First-principles data

Q: What does r²SCAN with HSE06 band edges give for a nitrogen-for-oxygen substitution in zinc orthosilicate (space group I-42d)?
A: The zero phonon line (hole capture at charge -1) is 3.06 eV, the relaxation energy (hole capture at charge -1) is 1.06 eV, the mean phonon energy (hole capture at charge -1) is 68 meV, the lower bound on the Huang Rhys factor (hole capture at charge -1) is 15.5, the classical barrier to nonradiative capture (hole capture at charge -1) is 0.94 eV and the emission peak if radiative (hole capture at charge -1) is 2.00 eV.

Task: estimate the r²SCAN+rVV10 with HSE06 band edges result for a nitrogen-for-selenium substitution in cristobalite-like germanium(IV) selenide (space group I-42d) (remark: further charges may be stable).
Answer: emission width at 300 K (electron capture at charge 0) 0.35 eV